{"compound": "La2YAlN", "space_group": "P4/mmm, No. 123", "method": "PET-OMAD-S (machine-learned potential)", "remark": "doubtful: the cell and its end members may not have kept one structure", "alloy formation enthalpy from the Pm-3m parent compounds La3AlN and Y3AlN [meV atom⁻¹]": 51.48}